{"formula": "La3RhO6", "sg": "R-3", "xc": "DFT (r2SCAN)", "ΔE_f [eV atom⁻¹]": -2.99}
{"formula": "NiIr3", "sg": "I4/mmm, no. 139", "case": "NM calculation", "xc": "DFT (r2SCAN)", "ΔE_f [eV atom⁻¹]": 0.02}